Computed values

According to HSE, ZnSn2Bi in R3m, rhombohedral (remark: doubtful: it includes the strain energy of another functional's geometry) has an E_form of 0.16 eV atom⁻¹.
According to r²SCAN, the (100) surface of Ta3TiC4 in I4/mmm (8.8 Å film) has an average distance from each atom to its closest neighbor of 2.126 Å, a film thickness (nucleus to nucleus) of 6.762 Å and a minimum interatomic distance of 2.037 Å.
At the HSE level, Ag substituting for V in tetragonal zircon BiVO4 in I41/amd (1 in 6) shows a calculated maximum gap around the Fermi energy of 1.573 eV, a calculated energy of the lowest unoccupied state relative to the highest occupied state of 0.000 eV and a largest atomic spin magnetic moment of 0.546 Bohr magnetons.
According to GGA-PBEsol, a (100)-oriented CaInO2Cl surface in C2/m, monoclinic (16.2 Å thick) has an ionization potential of 6.43 eV.
At the r²SCAN level, a (110)-oriented Zr2InAl surface in Pmmm, orthorhombic (10.0 Å thick) shows an electronic density of states near the Fermi level (within about 0.2 eV) of 0.859 states/eV per atom.
At the r²SCAN level, Hf2NiSi2 in C2/m, monoclinic shows an E_form of -0.90 eV atom⁻¹.
According to GGA-PBEsol, Li substituting for Cu in NiCu2Al3 in P4/mmm (1 in 8) has a ΔE_sub of 0.13 eV.
At the HSE level, Li on the Au site (Li_Au) in A15 V3Au (1 in every 8 substituted) shows a ΔE_sub of 1.60 eV.